DFT results

Crystal  Symmetry  Case  Theory  Remark  Result
wurtzite AlN with Ga on 4.17% of the cation sites and Gd on 4.17% of the cation sites  -  stress-free, one quasi-random Al44Ga2Gd2N48 cell  r²SCAN  the same calculation in r2SCAN+rVV10 missed its lab check  in-plane optical dielectric constant (perpendicular to c) 4.39; high-frequency dielectric constant parallel to the c axis 4.55
Pca2₁ ZrO2 with 6.25% Lu on cation sites, compensated by vacancies on 1.56% of O sites  -  coherent with the (001) plane of the polar phase at +2% biaxial strain, in its own most stable orientation, one SQS supercell (Zr30Lu2O63)  r2SCAN+rVV10  -  effective CN of Lu 6.3; mean Lu bond length 2.232 Å; effective CN of Zr 6.5; mean Zr bond length 2.150 Å; effective CN of O 3.3; mean O bond length 2.154 Å
tetragonal P42/nmc Hf0.25Zr0.75O2 with Ga substituting 6.25% of the cation sites and charge-compensating vacancies on 1.56% of the O sites  -  cell and ions relaxed to zero stress, single Zr23Hf7Ga2O63 SQS cell  HSE  not checked against measurements  calculated E_gap (counting any defect levels) 5.58 eV
ZrSi2  Cmcm  Bi migration by the vacancy mechanism, on Si's site, paired with a vacancy of Si, axes c < a < b  RPBE on r2SCAN geometries  the same calculation in r2SCAN missed its lab check  activation energy for diffusion with a frozen-in vacancy concentration 0.55 eV
ordered Hf0.5Zr0.5O2  Pc  platinum replacing hafnium, polar orthorhombic phase, Hf and Zr in alternate (001) planes, charge +1, spin 1/2, about C1 symmetry, nucleus: O with 2 Hf at 2.01 to 2.18 Å and 1 Zr at 2.16 Å, 2.76 Å from the atom with the most spin  HSE  -  ¹⁷O HFC principal value Aii (lowest in magnitude) 0.16 MHz; principal component of A(¹⁷O) with the second-largest magnitude 0.20 MHz; largest-magnitude principal value of the ¹⁷O hyperfine tensor -8.59 MHz; core contribution to the ¹⁷O Fermi contact term 2.27 MHz
bare Ge(100), with buckled dimers (p(2×2))  -  N atom (in C2H6N; bonded to 2 C, and to Ge of the surface) of the adsorbed product of the step ZrCp(NMe2)3 → Zr(C5H5)(NMe2)2* + NMe2*, coverage 0.78 per nm²  PBEsol ΔSCF on r2SCAN+rVV10 geometries  its lab check passed, but had no case like this; the product may have lower forms  binding energy Eb of the nitrogen 1s level with respect to the vacuum level of the surface without adsorbates (calibrated to one measured line) 402.63 eV
Si0.5Ge0.5(100)-(2×1):Cl with one Cl per dimer atom  -  C atom (bonded to H and 2 C; one of 5 alike) of intact adsorbed aniline, adsorbate coverage of 0.82 per nm²  r2SCAN ΔSCF on r2SCAN+rVV10 geometries  one random arrangement of the alloy  binding energy Eb of the carbon 1s level with respect to the vacuum level of the surface without adsorbates (calibrated to one measured line) 290.33 eV
β-Si3N4(0001) with 6.0 NH2 and 6.0 NH per nm²  -  band of the bend of NH bonded to two Si (the higher in wavenumber of 2 such; 2 modes per cell) at the reacting site before the step N-H* + MoCl5 → N-MoCl4* + HCl, 1.5 nm² cell  rev-vdW-DF2  not checked against measurements  infrared band strength per cell for out-of-plane polarisation 25 km/mol